Calculated properties

ordered In₀.₈₇₅Ga₀.₁₂₅Se [P3m1], V_In× (site 7 of 7), 48-atom cell, from the pure elements by r²SCAN+D3(BJ) → formation enthalpy 2.83 eV